Computed values

Task: estimate the r2SCAN molecular dynamics result for one impact of a neutral 25 eV Ar atom on α-cristobalite SiO2(101) surface with 4.9 Cl atoms per nm² (incident along the surface normal, aim point 0.1 Å from the topmost Si, trajectory 0.79 Å from Cl (1.9 Å above the top) and 0.10 Å from a top Si, T = 0 K, depth measured down from the topmost host atom (negative above)) (remark: one trajectory, not a mean).
Answer: kinetic energy of the slab (at 40.1 fs) 15.57 eV, kinetic energy of the slab (at 51 fs) 13.41 eV, kinetic energy of the slab (at 74.7 fs) 7.58 eV, kinetic energy of the slab (at 131 fs) 8.75 eV, kinetic energy of the slab (at 242 fs) 7.77 eV and kinetic energy of the slab (at 315.5 fs) 5.96 eV

Task: estimate the ωB97M-V/C-PCM//B3LYP-D4 result for the aqueous cleavage of the Al-N bond of AlF2(H2O)-NHAl(OH)2(H2O) (a cluster model of AlN) by water (3 further explicit waters, in pure water, hydrolysis) (remark: this method missed its lab check; the metal has fewer neighbors than in many solids, so may react far more easily than its film; the metal may hold too few waters; ωB97M-V's barriers on metals are below measured ones; forms with a further bridge, which can be much lower, were left out).
Answer: Gibbs energy barrier at 25 °C (largest rise from the reactants or any minimum reached first) 54.7 kJ/mol and log10 of the Eyring rate per bond in s⁻¹ (25 °C, in pure water) 3.2

Q: What does LAK + defect scattering theory give for O at a vacancy of Pd near Pd on Al's site in Pd2Al3 [No. 164] (replacing one 1a Al atom) (remark: not checked against measurements; less reliable, as a host atom has left its site; probably only metastable against splitting into two defects)?
A: The residual resistivity in the dilute limit (averaged over directions) is 38.2 μΩ cm per at.%.

Task: estimate the RPBE//r2SCAN+rVV10 result for the reaction N-H* + SiHMe(OEt)2 → N-SiHMe(OEt)* + EtOH (first ligand exchange) on β-Si3N4(0001) with 6.0 NH2 and 6.0 NH per nm² (1.50 nm² cell) (remark: not checked against measurements).
Answer: adsorption energy before reaction (negative if bound) 0.29 eV, reaction energy (from the separated reactants to the separated products) 0.56 eV, reaction energy (from the separated reactants to the separated products, at the best site found) 0.51 eV, reaction energy (from the separated reactants to the adsorbed products, before desorption) 1.21 eV and desorption energy of the gaseous product -0.65 eV

Q: What does r2SCAN on HSE06 geometries give for a Fe–Mg defect pair (Fe_Ga–Mg_Ga) in hexagonal gallium mononitride (charge -1, spin 5/2, about Cs symmetry, nucleus: Ga with 4 N at 1.91 to 1.96 Å, 3.16 Å from the atom with the most spin, mean of 2 alike) (remark: the isotropic part lacks core polarization; in a test radical the isotropic part was over 25% off the all-electron value)?
A: The isotropic ⁶⁹Ga hyperfine coupling a is 10.2 MHz and the axial ⁶⁹Ga hyperfine coupling b (A∥ = a + 2b) is 1.46 MHz.

Task: estimate the LAK on r2SCAN geometries result for a Ga atom (bonded to 4 O; 2.65 Å from the defect) at interstitial H (charge -1; as H on metal; nearest metals Ga at 1.5 Å, Zn at 2.2 Å, Ga at 2.7 Å, Ga at 3.2 Å and Zn at 3.7 Å) in amorphous Ga-Zn oxide (Ga:Zn = 2:1) (remark: such values missed their lab check; a learned potential made the glass; usually not the lowest form at this charge).
Answer: quadrupole coupling C_Q of ⁷¹Ga 14.7 MHz

Task: estimate the HSE06 on r2SCAN geometries result for an O atom (neighbours Ga at 1.84 Å (which has 4 O), In at 2.17 Å (6 O), In at 2.19 Å (3 O); 2.91 Å from the defect) at an O vacancy holding one H (charge 0; as H on metal; the missing O was bonded to 2 In and 1 Zn; nearest metals In at 2.1 Å, Zn at 2.2 Å, In at 2.4 Å, Ga at 3.1 Å and Ga at 3.8 Å) in a-InGaZnO4 at a low density of 4.75 g/cm³ (remark: not checked against measurements; a learned potential made the glass; it may ionize in a larger cell; this form is never the stable one in HSE06).
Answer: isotropic ¹⁷O hyperfine coupling -126 MHz, principal ¹⁷O hyperfine value (smallest in size) -118 MHz, principal ¹⁷O hyperfine value (middle in size) -118 MHz and principal ¹⁷O hyperfine value (largest in size) -142 MHz

Task: estimate the PBEsol + non-self-consistent spin-orbit coupling on rescaled r2SCAN geometries result for a free-standing 1.19 nm thick (111) film of gold [No. 225] (slab of 5 atomic layers, ordered F adlayer (6.8 atoms/nm²) on the top surface).
Answer: density of states at the Fermi level (per atom of the conductor) 0.310 states/(eV atom)

Task: estimate the ωB97M-V//r2SCAN+rVV10 result for the etch reaction MgF2(s) + N2H4(g) → MgF2(N2H4)(g) of bulk MgF2 crystal [P42/mnm] (remark: only r2SCAN+rVV10 has a lab check's verdict).
Answer: overall reaction energy per atom removed 2.85 eV

Q: What does r2SCAN with half a core hole give for an O atom (neighbours Zn at 1.95 Å (which has 4 O), Zn at 1.96 Å (4 O), Ga at 1.98 Å (5 O), Zn at 2.09 Å (5 O)) in amorphous phase of In-Ga-Zn-O with 2:1:3 cation stoichiometry (pristine, quenched model 7, 1 eV broadening, energies calibrated against the measured ZnO peak) (remark: such values missed their lab check; a learned potential made the glass)?
A: The peak energy of the O K-edge absorption (5th of 6 peaks) is 541.5 eV and the peak energy of the O K-edge absorption (6th of 6 peaks) is 543.3 eV.

Q: What does HSE06 give for a C–vacancy defect pair (C_O–V_O) in ordered Hf0.5Zr0.5O2 [No. 7] (polar orthorhombic phase, Hf and Zr in alternate (001) planes, charge -1, spin 1/2, on the O site with 1 Hf and 2 Zr at a mean 2.11 Å and the O site with 2 Hf and 2 Zr at a mean 2.19 Å, about C1 symmetry, nucleus: Hf with 6 O at 2.09 to 2.29 Å and 1 C at 2.15 Å, 6.35 Å from the atom with the most spin) (remark: this charge is never the stable one)?
A: The net spin on the atom (in its Voronoi cell) is 0.018 electrons, the net s spin on the atom (in its PAW sphere) is 0.001 electrons, the net p spin on the atom (in its PAW sphere) is 0.001 electrons and the net d spin on the atom (in its PAW sphere) is 0.015 electrons.

Q: What does HISS give for interstitial O2 in amorphous Ga-Zn-O (Ga:Zn = 1:1) (mean over sites beside voids) (remark: a learned potential made the glass; not checked against measurements; it may sooner change its charge at most sites; a lower hop is often missed; one hop doesn't show how mobile it is)?
A: The lowest single-hop barrier (charge 0, O2 moves to another place) is 1.29 eV.

Task: estimate the r2SCAN+rVV10 result for the reaction As-Se + HCl → As-Cl + H-Se of one molecule with one As-Se bond in As2Se3 (amorphous) (typical-bond average, N = 3) (remark: this method missed its lab check on reaction energies; a learned potential made the glass; many such bonds gave no path; at some sites it includes a lasting rearrangement of the glass).
Answer: reaction energy (from the free gas and the empty glass, negative if favourable) 0.33 eV

Task: estimate the r2SCAN ΔSCF on r2SCAN+rVV10 geometries result for a surface Ti atom (bonded to H and 5 N; 0.1 Å above the adsorbate-free surface's top heavy atom) beside the adsorbed product of the step BH3 → BH2* + H* on pristine TiN (100) facet (adsorbed at a surface density of 0.86 × 10¹⁴ per cm²) (remark: its lab check passed, but had no case like this; the product may have lower forms).
Answer: core-level Ti 2p3/2 binding-energy shift (relative to the substrate's own line) 0.24 eV, initial-state part of the Ti 2p3/2 shift (relative to the substrate's own line) 0.16 eV and final-state (screening) part of the Ti 2p3/2 shift (relative to the substrate's own line) 0.08 eV

Task: estimate the HSE06-D3(BJ)//r2SCAN+rVV10 result for the reaction Sc* + 3 F* + Hdmae(g) → Sc vacancy + ScF2(dmae)(g) + HF(g) (dmae = 2-dimethylaminoethoxide) at a top Sc atom (originally bonded to 5 F) on ScF3(100) at its fivefold site (cell area 1.62 nm²) (remark: r2SCAN+rVV10 missed its lab check on which materials etch; includes a rearrangement of the surface; the vacancy's form may be peculiar to r2SCAN+rVV10).
Answer: overall reaction energy per atom removed 5.36 eV

Q: What does r2SCAN give for an O vacancy near the interface of amorphous Al2O3 on β-Ga2O3(-201) (0.7 Å into the amorphous Al2O3 from interface 2) (remark: one site in one model; a lower structure may be missing; the same calculation in HSE06 missed its lab check)?
A: The transition level above valence band of β-Ga2O3 (+2/0) is 2.87 eV.

Q: What does HSE06 on r2SCAN+rVV10 geometries give for AlN with dual cation substitution by Mg (8.33%) and Ti (8.33%) in the layered-hexagonal (h-BN-type) phase, layers held planar (epitaxially strained to the (0001) plane of the wurtzite phase at -2% biaxial strain, single Al40Mg4Ti4N48 SQS) (remark: not checked against measurements)?
A: The energy relative to the wurtzite film is 472.4 meV per formula unit.

Q: What does LAK on r2SCAN geometries give for an O atom (bonded to 1 In and 2 Ga; 3.83 Å from the defect) at an O vacancy (charge 0; the missing O was bonded to 1 Ga and 3 Zn; nearest metals Zn at 1.5 Å, Ga at 2.2 Å, Zn at 2.4 Å, Zn at 2.6 Å and Ga at 3.1 Å) in amorphous In-Ga-Zn oxide (In:Ga:Zn = 1:3:6) (remark: such values missed their lab check; a learned potential made the glass; it may ionize in a larger cell)?
A: The quadrupole coupling C_Q of ¹⁷O is 4.42 MHz.

Q: What does r2SCAN give for O trapped at a vacancy of Ti in Ti2AlN [P63/mmc] (O next to 3 Al and 1 Ti, including the vacancy's formation, O taken from H2O with release of H2, removed Ti referred to the pure element) (remark: not checked against measurements)?
A: The solution energy (without zero-point energy) is 2.16 eV and the solution energy (with zero-point energy) is 1.95 eV.

Task: estimate the PBEsol result for HfO2:Si,Sn (6.25 and 6.25 cat%, respectively) in the monoclinic P21/c phase (no applied stress, one SQS realization with cell contents Hf28Si2Sn2O64).
Answer: mean static permittivity (at fixed strain) 18.5, lowest principal static permittivity (at fixed strain) 15.7, middle principal static permittivity (at fixed strain) 18.3 and highest principal static permittivity (at fixed strain) 21.6

Q: What does HSE06 give for nitrogen on the oxygen site near the interface of a-Al2O3 on a-InGa3Zn2O8 (z = 0.2 Å into a-InGa3Zn2O8 (z = 0 at interface 1), bonding neighbors: 1 Al, 1 Ga, 1 Zn) (remark: one site in one model; a nearby site is lower; a lower state of another sort isn't counted; includes a wider rearrangement of the stack; not converged with the cell's size; this method missed its lab check; includes rebonding)?
A: The vertical level above valence band of amorphous InGa3Zn2O8 (charge +2 to +3) is 0.12 eV, the relaxation energy after the vertical transition (charge +2 to +3) is 1.64 eV and the mass-weighted displacement ΔQ between the charge states (+3/+2) is 14.5 amu^½ Å.

Task: estimate the r2SCAN result for an In atom (bonded to 5 O and 1 H; to 5 O without the defect; 2.18 Å from the defect) at an O vacancy with one H 2.3 Å away (charge -1; as H on metal; the missing O was bonded to 3 In; the metals nearest to the vacant site are In at 1.3 Å, In at 2.0 Å, In at 2.5 Å, In at 3.7 Å and In at 3.8 Å) in amorphous indium-gallium oxide (3:1 In:Ga) (remark: such values missed their lab check, which had only other elements; a learned potential made the glass; the structure isn't a minimum in HSE06; it may ionize in a larger cell; metals trap two of the electrons, and in HSE06 such forms are almost never as stable as charge +1).
Answer: quadrupole coupling C_Q of ¹¹⁵In 164 MHz and field-gradient asymmetry η 0.28

Q: What does LAK on r2SCAN geometries give for an In atom (neighbours O at 2.10, 2.13, 2.17, 2.21, 2.24 and 2.53 Å; nearest metal Ga at 3.02 Å; 5.0 Å from the defect) at an O vacancy with one H 3.4 Å away (charge 0; as H on metal; the missing O was bonded to 2 In and 2 Ga; the metals nearest to the vacant site are Ga at 1.9 Å, In at 2.0 Å, Zn at 2.2 Å, Ga at 2.9 Å and Zn at 3.7 Å) in amorphous phase of In-Ga-Zn-O with 3:2:1 cation stoichiometry (remark: not checked against measurements; a learned potential made the glass; the isotropic part lacks core polarization; this form is never the stable one in HSE06)?
A: The isotropic ¹¹⁵In hyperfine coupling is 74.8 MHz, the principal ¹¹⁵In hyperfine value (smallest in size) is 73.2 MHz, the principal ¹¹⁵In hyperfine value (middle in size) is 73.4 MHz and the principal ¹¹⁵In hyperfine value (largest in size) is 77.9 MHz.

Q: What does HSE06 give for a La–H defect pair (La_Hf–H_i) in ferroelectric orthorhombic hafnium(IV) oxide (charge +1, spin 1/2, about C1 symmetry, nucleus: O with 3 Hf at 2.03 to 2.15 Å, 4.54 Å from the atom with the most spin) (remark: a lower, rearranged state exists; the electron may be partly the host's own)?
A: The principal ¹⁷O hyperfine value (smallest in size) is 0.47 MHz, the principal ¹⁷O hyperfine value (middle in size) is 0.58 MHz, the principal ¹⁷O hyperfine value (largest in size) is -10.5 MHz and the core-polarization part of the isotropic ¹⁷O hyperfine coupling is 3.02 MHz.

Q: What does HSE06 on r2SCAN+rVV10 geometries give for Pca21 ZrO2 with N replacing 1.56% of the anions and F replacing 1.56% of the anions (stress: 0, cell: Zr32O62NF, polarization switching: homogeneous, path: via tetragonal) (remark: not checked against measurements)?
A: The switching barrier is 42.7 meV per formula unit.

Task: estimate the HSE06 on r2SCAN geometries result for an O atom (bonded to 2 Ga and 1 Zn; 3.43 Å from the defect) at an O vacancy holding two H (charge +2; as one H on metal and a hydroxyl; the missing O was bonded to 4 Zn; nearest metals Zn at 1.8 Å, Zn at 1.9 Å, Zn at 2.1 Å, Zn at 2.4 Å and Zn at 3.4 Å) in amorphous gallium-zinc oxide (1:2 Ga:Zn) (remark: such values missed their lab check; a learned potential made the glass).
Answer: quadrupole coupling C_Q of ¹⁷O 4.82 MHz

Task: estimate the DD-PBE0 result for interstitial H in amorphous In-Ga-Mg oxide (In:Ga:Mg = 1:1:1) (Fermi level at the conduction band minimum, against ½H2) (remark: a learned potential made the glass; not checked against measurements; some of its traps are shallow in r2SCAN, and may ionise in a larger cell).
Answer: standard deviation over sites of the formation energy (charge -1) 0.41 eV

Task: estimate the harmonic transition-state theory on optB88-vdW//rev-vdW-DF2 result for the reaction Ru(Me-amd)2(CO)2* → Ru(CH3NC(CH3)NCH2)(Me-amd)(CO)2* + H* on Ru(0001) precovered with 5.0 CH3 per nm² (1.59 nm² cell, Me-amd: N,N'-dimethylacetamidinate) (remark: the same calculation in rev-vdW-DF2 missed its lab check on clean surfaces' barriers; any barrier to entering the layer is left out; may be too fast, as any rise to the separated fragments isn't counted).
Answer: log10 of the reaction probability per collision from the gas (300 °C, if the layer doesn't block it) 0.0

Q: What does r2SCAN on HSE06 geometries give for a Li–Li defect pair (Li_Al–Li_Al) in 2H-aluminium nitride (charge -1, spin 1/2, about C1 symmetry, nucleus: N with 1 N at 1.40 Å, 1 Li at 1.95 Å and 2 Al at 1.95 Å, with the most spin) (remark: the ground state is unsure)?
A: The quadrupole coupling eQVzz/h of ¹⁴N is -4.42 MHz and the net spin on the atom (in its Voronoi cell) is 0.431 electrons.

Q: What does r2SCAN + T-matrix and Boltzmann transport give for Li at the In position in bixbyite diindium trioxide [No. 206] (C2-symmetric In site, q = +1, 1 unpaired electron(s), no free-carrier scattering) (remark: this method missed its lab check on dopants that give free carriers; the defect's scattering is probably a little low; leaves out scattering by the defect's spin or reorientation; rough, as an atom is too loosely held to be harmonic)?
A: The lattice thermal conductivity at 300 K (1e17 defects/cm³) is 13.4 W/(m K), the lattice thermal conductivity at 300 K (1e18 defects/cm³) is 13.4 W/(m K), the lattice thermal conductivity at 300 K (1e19 defects/cm³) is 12.8 W/(m K) and the lattice thermal conductivity at 300 K (1e20 defects/cm³) is 9.65 W/(m K).

Q: What does harmonic transition-state theory on r2SCAN+rVV10//rev-vdW-DF2 give for the reaction SiH4* → SiH3* + H* on Ni/Si-terminated NiSi(111) with 1.9 dmap (1-dimethylamino-2-propoxide) per nm² preadsorbed (1.54 nm² cell, dmap: 1-dimethylamino-2-propoxide) (remark: the same calculation in rev-vdW-DF2 missed its lab check on clean surfaces' barriers; the layer rearranges into a lower form than its reference; the layer has a lower arrangement that the search missed)?
A: The log10 of the backward rate constant in s⁻¹ (300 °C, per site at unit coverages) is -2.7.

Q: What does r2SCAN+rVV10 give for one triplet O2 molecule in Ga2O3 (amorphous) (most stable site in a single supercell, center 2.08 Å from the nearest unperturbed host atom, shortest guest–host distance d(O–O) = 2.57 Å, static) (remark: a learned potential made the glass; the search can miss sites where the gas takes an electron or reacts)?
A: The harmonic wavenumber of the guest with the glass held still (highest mode) is 1610 cm-1, the harmonic wavenumber of the guest with the glass held still (2nd highest mode) is 260 cm-1, the harmonic wavenumber of the guest with the glass held still (3rd highest mode) is 240 cm-1, the harmonic wavenumber of the guest with the glass held still (4th highest mode) is 160 cm-1, the harmonic wavenumber of the guest with the glass held still (5th highest mode) is 150 cm-1 and the harmonic wavenumber of the guest with the glass held still (6th highest mode) is 110 cm-1.